Computed values

diamond (Fd-3m) with 1.56% of the C atoms replaced by As (2.8×10²¹ cm⁻³), non-SOC calculation, ordered array of neutral impurities, host at its undoped r2SCAN lattice constants; LAK on r2SCAN geometries (remark: not checked against measurements); number of conduction-band electrons per donor: 1
cubic Ni3Si in No. 221, one I atom captured by the Ni monovacancy, I with 11 Ni and 1 Si neighbors, one Si leaving its site to form the antisite Si_Ni; DFT-r2SCAN; lowest of the three local vibrational mode energies of I (host atoms fixed): 20 meV; second-lowest of the three local vibrational mode energies of I (host atoms fixed): 21 meV; highest vibrational mode energy ħω of I (host atoms fixed): 22 meV
vacancy of Sn beside an adatom of H in free-standing monolayer 1T-SnS2; r2SCAN+rVV10 (remark: the same atoms are lower as another defect; such values missed their lab check); (2+/+) level relative to the valence band maximum: -0.69 eV; (2+/+) level's depth below the conduction band minimum: 2.64 eV; vacuum-referenced (+2/+1) charge transition level: -7.80 eV
a-InGaZnO4 (6.9 OH/nm²), surface Ga atom (bonded to 3 O, and to N of the adsorbate; 0.9 Å below the adsorbate-free surface's top heavy atom) beside reacted Hf(NEtMe)4 (turned into C12H33HfN4 (with H from the slab, on Ga and O)), adsorbed at a surface density of 0.43 × 10¹⁴ per cm²; PBEsol ΔSCF on r2SCAN+rVV10 geometries (remark: its lab check passed, but had no case like this; one small patch, and a learned potential made the glass; the surface is metastable, as it has a lower form; its calibration, in a metal, may not carry over; other products may be lower); Ga 2p3/2 binding energy (referenced to the vacuum level of the adsorbate-free surface, calibrated to one measured line): 1121.69 eV
Na substituting for Ru in amorphous Ru72B28, arithmetic mean over sites; PBEsol on r2SCAN geometries (remark: not checked against measurements; a learned potential made the glass); substitutional defect formation energy (bulk Na and bulk Ru reservoirs): 2.24 eV
Y-doped polar orthorhombic HfO2 (Pca2₁) with Y on 12.5% of cation sites, compensating vacancies on 3.12% of O sites, and the dopants filling adjacent cation planes normal to b in turn, σ = 0, Hf28Y4O62 simulation cell, monodomain, direction 1 = longest axis, direction 3 = +P defined from the fluorite structure; DFT-PBEsol (remark: not checked against measurements); elastic constant C44: 76 GPa; elastic constant C55: 65 GPa; elastic constant C66: 100 GPa
amorphous In-Ga-O with In:Ga = 1:1, O atom (bonded to 1 In and 2 Ga; 3.70 Å from the defect) at an O vacancy with one H 2.6 Å away (charge -1; as H on metal; the missing O was bonded to 2 In and 1 Ga; the metals nearest to the vacant site are Ga at 1.6 Å, In at 1.9 Å, In at 2.0 Å, Ga at 3.6 Å and In at 3.7 Å); HSE06 on r2SCAN geometries (remark: such values missed their lab check; a learned potential made the glass; metals trap two of the electrons, and in HSE06 such forms are almost never as stable as charge +1); ¹⁷O quadrupolar coupling constant C_Q: 7.07 MHz
bare (110)-oriented GaAs surface, recoil ejection of As from the surface, kick 50° from the outward normal at a random open azimuth to the outermost As, which has 3 As-Ga bonds to the surface, 1.35 nm² cell at 0 K; DFT-r2SCAN (remark: not checked against measurements); frozen-geometry removal energy E_rem of neutral As: 5.75 eV
Cu-doped Ir(111)/bcc Ta(110) coincidence interface, 1 solute per 0.77 nm², 6:5 surface unit cell match, twist angle 19.5°, Ta strain 0.8% and -1.3%; DFT-PBEsol (remark: the same calculation in r2SCAN missed its lab check; an idealized interface, with no sites tried inside the Ta; the conductor would break within itself first); ΔW_sep per solute atom (Rice-Wang), solute on the Ir fracture surface, negative for embrittlement: -0.22 eV
dicobalt hexacarbonyl tert-butylacetylene adsorbed on GaN(0001), with OH on three in four of the top Ga atoms and H2O on the rest, coverage 0.95 per nm², intact; ωB97M-V//r2SCAN+rVV10 (remark: not checked against measurements; the slab has an unscreened polarization field; the surface is metastable, as it has a lower form); adsorption energy E_ads (negative = exothermic): -0.99 eV
a-SiOCN containing 11 at.% H (Si40O40N18C10H14 cell), reaction Si-O + CH3OH → Si-OCH3 + H-O of one molecule with one Si-O bond, single typical site: bond length 1.62 Å, Si under attack with 2 O and 2 N neighbors, departing O with 2 Si neighbors and a bond angle of 130°; rev-vdW-DF2 on r2SCAN+rVV10 geometries (remark: not checked against measurements; the glass is a bond-switching model); pre-reaction complex (PRC) formation energy from the free gas molecule and the empty glass host: -0.04 eV
Re on Cu's site in amorphous Cu50Zr50, mean over sites; RPBE on r2SCAN geometries (remark: not checked against measurements; a learned potential made the glass; only 1 site gave a value; sites were chosen for an easy hop of the host's atom); solute–vacancy binding energy for an adjacent Cu vacancy (positive = attraction): 0.14 eV
non-crystalline In–Ga–Zn oxide with [In]:[Ga]:[Zn] = 3:1:1, O atom (bonded to 3 In and 1 Zn at 2.02 to 2.35 Å), quenched, defect-free, sample ID 6; LAK on r2SCAN geometries (remark: such values missed their lab check; a learned potential made the glass); ¹⁷O quadrupolar coupling constant C_Q: 1.57 MHz
non-crystalline In–Ga–Zn oxide with [In]:[Ga]:[Zn] = 1:1:2, O vacancy with one H 4.7 Å away (charge 0; as H on metal; the missing O was bonded to 1 In and 2 Zn; the metals nearest to the vacant site are In at 1.6 Å, Zn at 2.2 Å, Zn at 2.4 Å, Zn at 3.1 Å and Ga at 3.4 Å); HSE06 on r2SCAN geometries (remark: not checked against measurements; a learned potential made the glass; it may ionize in a larger cell; this form is never the stable one in HSE06); overall ESR hyperfine broadening from In, Ga and H nuclei (standard deviation σ): 371.4 mT; overall ESR hyperfine broadening from In, Ga and H nuclei (standard deviation σ, single dominant nucleus excluded): 26.5 mT; spin delocalization (participation ratio, fraction of the ~160-atom cell): 0.038
oxidative attack of H2O2 on the Ga–As bond of the Ga(OH)2(H2O)–AsH2 cluster model of GaAs in water, stepwise oxidative pathway, 1 M etchant, 3 added explicit waters; DLPNO-CCSD(T)/CBS//B3LYP-D4 plus ωB97M-V/SMD solvation (remark: this method missed its lab check; includes the metal's uptake of water; the metal may hold too few waters); Gibbs energy of the first transition state relative to the separated reactants (Ga-O forms, Ga-O breaks and 3 H transfers, 25 °C): 57.0 kJ/mol; Gibbs free energy of the intermediate (bond intact, new non-water ligand on the metal) relative to the separated reactants at 25 °C: 10.4 kJ/mol; Gibbs energy of the second transition state relative to the separated reactants (Ga-O forms, As-O forms, Ga-As breaks and O-O breaks, 25 °C): 107.8 kJ/mol
cubic Ag in No. 225, Mg substituting for Ag at the (111) coherent twin boundary; r2SCAN (VASP) (remark: not checked against measurements); segregation energy at the site closest to the fault plane (negative = bound): -0.012 eV
HfZrO4 in No. 7, (Y(Hf) + F(O)) complex, polar orthorhombic phase, Hf and Zr in alternate (001) planes, charge +1, spin 1/2, on the O site with 2 Hf and 1 Zr at a mean 2.11 Å, about C1 symmetry, nucleus: O with 2 Zr at 2.09 to 2.16 Å and 1 Hf at 2.16 Å, 2.73 Å from the atom with the most spin; DFT-HSE06 (remark: a lower, rearranged state exists); principal component of A(¹⁷O) with the smallest absolute value: 0.11 MHz; intermediate-magnitude principal value of the ¹⁷O hyperfine tensor: -0.14 MHz; largest-magnitude principal value of the ¹⁷O hyperfine tensor: -19.3 MHz; core spin-polarisation contribution to A_iso(¹⁷O): 5.35 MHz
substitutionally S-doped InAlP2 (P-4m2, 6.25% of P sites, 1.4×10²¹ cm⁻³), ordered alloy, periodically repeated neutral dopants, lattice constants fixed at the undoped r2SCAN values, no SOC; DFT-r2SCAN (remark: not checked against measurements); Fermi level position above the conduction band edge of the undoped host in the rigid-band approximation (RBA) at the same electron count: 0.377 eV; density of states at the Fermi energy for a rigid-band model of the pristine host with equal electron density: 7.2e+21 per eV per cm³
a-Ga-Zn-O (Ga:Zn = 1:1) containing an F_i defect, site where it relaxes to a fluoride ion in the -1 charge state, d(F–Zn) = 2.07, 2.11, 2.27 Å, E_F = E_C, μ_F = ½E(F2); HISS (remark: a learned potential made the glass; not checked against measurements; one site in one model); ΔE_f (charge -1): -4.12 eV
interstitial H near the Si(111)/SiO2 interface, bonded to 2 Si (charge +1) or 1 Si (charge -1), 9.0 Å into Si from interface 2; DFT-HSE06 (remark: one site in one model; a metastable level; this method missed its lab check); vertical transition level relative to the Si valence band maximum, q = 0 → +1: 0.87 eV; lattice relaxation energy following the vertical 0 → +1 transition: 0.06 eV; ΔQ = (Σ m_i ΔR_i²)^½ between charge states +1 and 0: 0.8 amu^½ Å
SiO2(101) (α-cristobalite, 4.9 single silanols/nm²), band of the O-H stretch of hydrogen-bonded OH bonded to Si (one mode per cell) at the reacting site after the step O-H* + Hf(OEt)4 → O-Hf(OEt)3* + EtOH, 1.6 nm² surface cell; rev-vdW-DF2 (remark: the product may have lower forms); mean length of the bonds involved in the stretch: 1.011 Å
bulk PbF2 in Fm-3m, etch reaction PbF2(s) + 2 HBr(g) → PbBr2(g) + 2 HF(g); ωB97M-V//r2SCAN+rVV10 (remark: only r2SCAN+rVV10 has a lab check's verdict); ΔE_overall per atom removed: 1.31 eV
hydroxylated (-111) surface of monoclinic HfO2 with 2.3 terminal OH/nm² and 2.3 bridging OH/nm², gain peak (mostly the O-H stretch of weakly hydrogen-bonded OH bonded to Hf) in the infrared difference spectrum (after less before, reacting groups only, field normal to the surface, 20 cm-1 line width) of the step O-H* + RuCp2 → O-Ru(C5H5)* + CpH, 1.3 nm² surface cell; r2SCAN+rVV10 (remark: not checked against measurements; the product may have lower forms); infrared intensity per cell of a single line as high as the gain peak: 6.9 km/mol
EtSH adsorbed on Ge(110), with one H on each top Ge atom, undissociated, 0.74 molecules/nm²; ωB97M-V//r2SCAN+rVV10 (remark: not checked against measurements); adsorption energy E_ads (negative = exothermic): -0.33 eV